Calculations on Al4As2PSb (Cm) with PBE yield a density of 3.497 g/cm³, a mean nearest-neighbor separation of 2.458 Å, a unit cell dimension a of 13.60 Å, a lattice constant b of 4.101 Å, a c lattice constant of 7.101 Å and an angle between the a and c axes of the conventional cell of 100.0 degrees.
With PBE, we obtain for YSc3Al2N6 (yttrium scandium aluminum nitride) (Pm) a calculated energy band gap of 1.03 eV.